How well do first-principles methods describe hauerite (MnS2)?

### Density
| source | value | notes |
|---|---|---|
| r²SCAN+rVV10 | 3.62 g/cm³ | calculated |
| DFT (r2SCAN) | 3.56 g/cm³ | calculated |
| expt. | 3.49 g/cm³ | hauerite (pyrite type), natural mineral, specific gravity |
| expt. | 3.463 g/cm³ | cubic |
| expt. | 3.46 g/cm³ | hauerite, specific gravity |
| expt. | 3.444 g/cm³ | hauerite (pyrite type), calculated from lattice constants, X-ray cell |

### Electronic dielectric constant
| source | value | notes |
|---|---|---|
| hybrid DFT (HSE06) | 6.67 | calculated |
| r²SCAN and PBEsol+U | 8.11 | calculated |
| r²SCAN shifted to the HSE06 gap | 7.27 | calculated |
| expt. | 6.139 | hauerite, pyrite type, infrared spectrum |

### Curie-Weiss temperature
| source | value | notes |
|---|---|---|
| DFT (r2SCAN) | -623 K | calculated |
| expt. | -592 K | hauerite (pyrite type), fit above 300 K, magnetic susceptibility |